Crystal	Space group	Case	experimental value	Method	Remark	Result
wurtzite aluminium nitride	P63mc, #186	Be_Al–Zr_Al center	-	HSE	-	binding energy of the complex (positive = bound) for (Be_Al-Zr_Al)⁺¹ from Be_Al⁰ + Zr_Al⁺¹ 0.20 eV; binding energy of the complex (positive = bound) for (Be_Al-Zr_Al)⁰ from Be_Al⁻¹ + Zr_Al⁺¹ 0.76 eV; binding energy of the complex (positive = bound) for (Be_Al-Zr_Al)⁻¹ from Be_Al⁻¹ + Zr_Al⁰ 0.34 eV
ZnSn0.875Ge0.125As2	I-42d	random alloy	-	r2SCAN+rVV10	-	ΔE_f -0.24 eV per atom
bixbyite yttrium sesquioxide	-	Sn_Y, 8a position with (x, y, z) = (0, 0, 0)	-	DD-RSH-CAM	-	ZPL (h⁺ capture at q = -2) 6.34 eV; Franck–Condon shift for hole capture at charge -2 1.47 eV; mean phonon energy E_ph for capture of a hole by the -2 charge state 42 meV; lower bound on the Huang–Rhys factor S for hole capture in charge state -2 35.2; ΔE_b (classical, nonradiative hole capture, q = -2) 4.03 eV; vertical emission energy for radiative hole capture by the -2 state 4.87 eV
triclinic C4H14MnN8O6	P-1, #2	(010) face, terminated by O (out of HO), with H (out of HO) and H beneath	-	r2SCAN+rVV10	-	azimuthally averaged tensile surface stress 0.4 N/m
monoclinic As2Cs2O6Pu	C2/m, #12	-	-	r2SCAN+rVV10	-	exfoliation energy per unit area 9.2 meV Å⁻²; energy of exfoliation 27 meV atom⁻¹; E_exf (lower-energy stacking) 11.3 meV Å⁻²
hexagonal ordered W0.5Mo0.5Se2	P-6m2, #187	Se_W	-	r2SCAN+rVV10 with HSE06 band edges	further charges may be stable	ZPL (h⁺ capture at q = -1) 0.88 eV; Franck–Condon shift for hole capture at charge -1 0.03 eV; vertical emission energy for radiative hole capture by the -1 state 0.86 eV; PL FWHM (300 K, hole capture, initial charge -1) 0.09 eV
rhombohedral CsH3Mg	R-3m, #166	(10-11) face, terminated by half a layer of CsH, with Cs beneath, from the bulk band edges	-	HSE	-	electron affinity χ 0.51 eV
monoclinic gallium sesquioxide	-	Mo_Ga	-	HSE	shallow levels aren't counted	maximum stable charge 3 e; minimum stable charge 0 e
phenacite-type zinc orthogermanate	-	Zn vacancy hopping, ion charge: 2, path: the easiest	-	HSE06 on a learned potential's paths	-	migration barrier 0.74 eV
monoclinic BrIZr	P21/m, #11	-	-	r2SCAN+rVV10	-	theoretical monolayer energy gap 0.50 eV; theoretical minimum vertical band gap of the free-standing layer 0.64 eV; theoretical monolayer bandgap with SOC 0.50 eV
tetragonal ClCsF3Sb	I-42m, #121	(112) face, Cs-terminated, with 2 Cl beneath, from the bulk band edges	-	r²SCAN	-	ionization potential (IP) 5.61 eV
simple cubic elemental antimony	-	(100) face, Sb-terminated, with Sb beneath	Sb (R-3m): work function = 4.7 eV (single crystal, (100) face)	r2SCAN+rVV10	-	work function φ 4.26 eV
CrVO4-type indium orthophosphate	-	N_O, at (x, y, z) = (0.24, 0.47, 0.25), Wyckoff 8g	-	HSE	-	(0/−1) level relative to the valence band maximum 2.27 eV; (0/−1) level's depth below the conduction band minimum 2.20 eV
B-Ta2O5	C2/c	interstitial F	-	HSE	-	(+2/+1) level relative to the valence band maximum 1.91 eV; (+2/+1) level's depth below the conduction band minimum 2.79 eV; (+1/−1) level relative to the valence band maximum 1.99 eV; (+1/−1) level's depth below the conduction band minimum 2.72 eV
Sr3Tl5	Cmcm	(001) surface, ending in Tl over 2 Sr and, on the other side, ending in SrTl3 over Tl	-	r²SCAN	-	avg. surface energy γ_s 0.59 J/m2; mean surface stress (f_xx + f_yy)/2 (tension positive) 0.8 N/m
orthorhombic NaGaBr4 (sodium tetrabromogallate)	Pnma, #62	(100) face, terminated by 2 Br, with Na beneath	-	r2SCAN+rVV10	-	specific surface energy 0.16 J/m2